Computed values

- e + RhH → Rh+ + H- + e (ion-pair production, gas phase): PBE0-D3(BJ)//ωB97X-D3(BJ) (remark: not checked against measurements; an atom's spin-orbit lowering may be too small) thermochemical threshold energy at 0 K 9.74 eV
- gas-phase dissociative ionization e⁻ + SbH2Me → SbHMe + H⁺ + 2 e⁻: CCSD(T)//ωB97X-D3(BJ) (remark: not checked against measurements) thermochemical threshold energy at 0 K 16.39 eV
- the gas-phase dissociative electron attachment e⁻ + MoO2F → MoOF + O⁻: CCSD(T)//ωB97X-D3(BJ) (remark: not checked against measurements; some of this molecule's thresholds have a large triples correction) thermochemical threshold energy at 0 K 4.94 eV
- dissociative electron attachment to gas-phase AsF2Cl yielding AsF2⁻ + Cl: r2SCAN-D4//ωB97X-D3(BJ) (remark: not checked against measurements) thermochemical threshold energy at 0 K 2.50 eV
- gas-phase dissociative ionization e⁻ + Mo(OEt) → Mo + OEt⁺ (rearranged) + 2 e⁻: B2GP-PLYP-D3(BJ)//ωB97X-D3(BJ) (remark: not checked against measurements) thermochemical threshold energy at 0 K 9.43 eV
- gas-phase dissociative electron attachment e⁻ + TaCl(NMe2) → Ta(NMe2) + Cl⁻: CCSD(T)//ωB97X-D3(BJ) (remark: not checked against measurements; a ground state's spin is unsure) thermochemical threshold energy at 0 K 1.49 eV
- the gas-phase dissociative ionization e⁻ + MoO2Cl(NEtMe) → MoO2Cl⁺ + NEtMe + 2 e⁻: B2GP-PLYP-D3(BJ)//ωB97X-D3(BJ) (remark: not checked against measurements) thermochemical threshold energy at 0 K 12.96 eV
- gas-phase DI channel e⁻ + CFBr → 2e⁻ + CBr⁺ + F: ωB97M-V//ωB97X-D3(BJ) thermochemical threshold energy at 0 K 13.76 eV
- reaction Mg(O2CH)(g) + e⁻ → Mg⁺(g) + O2CH⁻(g) + e⁻: B2GP-PLYP-D3(BJ)//ωB97X-D3(BJ) (remark: not checked against measurements) thermochemical threshold energy at 0 K 7.81 eV
- dissociative electron attachment to gas-phase SeBr4 yielding SeBr3⁻ + Br: B2GP-PLYP-D3(BJ)//ωB97X-D3(BJ) (remark: not checked against measurements) thermochemical threshold energy at 0 K -2.66 eV
- NH2⁺ + RuCl2 + 2e⁻ fragmentation channel of gas-phase RuCl2(NH2) under electron impact: B2GP-PLYP-D3(BJ)//ωB97X-D3(BJ) (remark: not checked against measurements) thermochemical threshold energy at 0 K 13.39 eV
- gas-phase dissociative ionization e⁻ + BH2(NEtMe) → BH2 + NEtMe⁺ (rearranged) + 2 e⁻: PBE0-D3(BJ)//ωB97X-D3(BJ) (remark: not checked against measurements) thermochemical threshold energy at 0 K 10.75 eV
- the gas-phase dissociative electron attachment e⁻ + BH(CO) → B(CO)⁻ + H: PBE0-D3(BJ)//ωB97X-D3(BJ) (remark: not checked against measurements) thermochemical threshold energy at 0 K 2.69 eV
- gas-phase dissociative electron attachment e⁻ + ZnEt(iPr) → Zn(iPr)⁻ + C2H5: PBE0-D3(BJ)//ωB97X-D3(BJ) (remark: not checked against measurements) thermochemical threshold energy at 0 K 1.86 eV
- gas-phase dissociative electron attachment e⁻ + MoO2Me → Mo(O)Me⁻ + O: ωB97M-V//ωB97X-D3(BJ) (remark: not checked against measurements; a ground state's spin is unsure) thermochemical threshold energy at 0 K 5.28 eV
- gas-phase dissociative electron attachment e⁻ + SiCl2(SMe) → SiCl(SMe)⁻ + Cl: CCSD(T)//ωB97X-D3(BJ) (remark: not checked against measurements) thermochemical threshold energy at 0 K 1.85 eV
- the gas-phase dissociative ionization e⁻ + RuOCl → RuO + Cl⁺ + 2 e⁻: ωB97M-V//ωB97X-D3(BJ) (remark: not checked against measurements; a ground state's spin is unsure) thermochemical threshold energy at 0 K 16.64 eV
- dissociative electron attachment to gas-phase TiFCl yielding F⁻ and TiCl: CCSD(T)//ωB97X-D3(BJ) (remark: not checked against measurements) thermochemical threshold energy at 0 K 3.21 eV
- the gas-phase dissociative ionization e⁻ + CF3SO3H → CF3SO2 + OH⁺ + 2 e⁻, parent molecule: trifluoromethanesulfonic acid: r2SCAN-D4//ωB97X-D3(BJ) (remark: not checked against measurements) thermochemical threshold energy at 0 K 16.50 eV
- ionizing electron–molecule collision e + Ru(O2CH) → O2CH + Ru⁺ + 2e in the gas phase: ωB97M-V//ωB97X-D3(BJ) (remark: not checked against measurements; an atom's spin-orbit lowering may be too small) thermochemical threshold energy at 0 K 10.90 eV
- gas-phase dissociative electron attachment e⁻ + i-C3F7OCH3 → CH3OCFCF3 + CF3⁻, parent molecule: heptafluoroisopropyl methyl ether: B2GP-PLYP-D3(BJ)//ωB97X-D3(BJ) (remark: not checked against measurements) thermochemical threshold energy at 0 K 1.96 eV
- O⁺ fragment ion production via e⁻ + GeO2 → GeO + O⁺ + 2e⁻ in the gas phase: ωB97M-V//ωB97X-D3(BJ) (remark: not checked against measurements) thermochemical threshold energy at 0 K 16.58 eV
- gas-phase dissociative electron attachment e⁻ + SiMe3(dmae) → SiMe3⁻ + dmae, dmae: 2-dimethylaminoethoxo: r2SCAN-D4//ωB97X-D3(BJ) (remark: not checked against measurements) thermochemical threshold energy at 0 K 3.81 eV
- the gas-phase dissociative ionization e⁻ + In(tBu)3 → In(tBu)2⁺ + tBu + 2 e⁻: B2GP-PLYP-D3(BJ)//ωB97X-D3(BJ) (remark: not checked against measurements) thermochemical threshold energy at 0 K 7.52 eV